{"formula": "H-capped Si(111) (every first-layer Si bearing a single H)", "case": "ordered monolayer of the alkyne C20H38 (Si-H* + R-C≡CH → Si-CH=CHR*, R = octadecyl), packing density 3.13 molecules/nm², 2 per supercell", "xc": "BEEF-vdW on rev-vdW-DF2 geometries", "remark": "not checked against measurements", "energy of reaction per attached molecule starting from the unfunctionalised substrate and the gas (negative if downhill) [eV]": -2.99}
{"formula": "α-cristobalite SiO2(101) with 4.9 single silanols per nm²", "case": "ordered monolayer of the aminosilane C10H17NSi (O-H* + R-SiMe2(NMe2) → O-SiMe2R* + HNMe2, R = phenyl), 2.45 molecules per nm², 2 per cell", "xc": "rev-vdW-DF2", "remark": "not checked against measurements", "energy of reaction per attached molecule starting from the unfunctionalised substrate and the gas (negative if downhill) [eV]": -1.01, "area-normalised energy of reaction between the uncoated substrate and the vapour (negative when exothermic) [eV/nm²]": -2.5}
{"formula": "bare Cu(100)", "case": "ordered monolayer of the phosphonic acid C6H7O3P (R-PO(OH)2 → RPO3H* + ½ H2, R = phenyl), 4.51 molecules per nm², 2 per cell", "xc": "r²SCAN+rVV10 on rev-vdW-DF2 geometries", "remark": "not checked against measurements", "energy of reaction per attached molecule starting from the unfunctionalised substrate and the gas (negative if downhill) [eV]": -2.34, "work function of the bare surface [eV]": 4.65}
{"formula": "bare wurtzite ZnO(10-10)", "case": "ordered monolayer of the thiol C10H5F17S (R-SH → RS* + H*, R = 1H,1H,2H,2H-perfluorodecyl, H* on a surface anion), packing density 2.98 molecules/nm², 1 per supercell", "xc": "r²SCAN+rVV10 on rev-vdW-DF2 geometries", "remark": "not checked against measurements", "energy of reaction per attached molecule starting from the unfunctionalised substrate and the gas (negative if downhill) [eV]": -2.86}